Computed values

Compound  Space group  Case  Method  Remark  Result
RbNiAsF6  P3  -  HSE06  -  density 3.483 g/cm³; mean distance to the nearest neighbour 2.001 Å; lattice constant a 5.578 Å; lattice constant c 5.893 Å; mean distance from the As site to its 6 nearest neighbours 2.071 Å
Cu₂Ta₃  P-3m1, no. 164  -  EAM (force field)  -  lowest optical phonon at the zone centre (negative if imaginary) -43.47 cm⁻¹
Ir₂RhNi  I-4m2, no. 119  -  PBEsol  -  elastic Debye temperature 447.1 K
BaAgGa₃  I4mm, no. 107  +1.6% isotropic strain within the (001) plane  optB88-vdW  doubtful  energy relative to the unstrained cell 2.454 meV/atom
Ta4W3  P6/mmm  -  PBEsol  -  lowest optical phonon at the zone centre (negative if imaginary) 99.70 cm⁻¹; resistivity from phonons at 300 K (in the basal plane) 34.36 μΩ cm; resistivity from phonons at 300 K (along c) 23.60 μΩ cm; electron-phonon coupling constant λ 0.555; electrons' mean free path at 300 K 5.696 nm
alpha-rhombohedral B  -  uniaxial strain ∥ [11-20]: +0.75%  PBEsol  without LO-TO splitting  highest zone-center phonon frequency 1179 cm⁻¹
Ir₅Ni  P4/mmm, no. 123  -1% isotropic strain within the (110) plane  vdW-DF  -  volume 14.3 Å³ per atom
AgCu₅  P4/mmm, no. 123  uniaxial strain ∥ [110]: +1.5%  LDA  -  density of states within about 0.2 eV of the Fermi level 0.290 states/eV per atom; energy relative to the unstrained cell 0.938 meV/atom; uniaxial stress, positive in tension 1.241 GPa